At the HSE level, Br4NbS4V [C2] shows a calculated lowest direct bandgap of 2.26 eV.
At the HSE level, BaBiIO2 [Cmcm] shows a calculated lowest direct bandgap of 4.22 eV.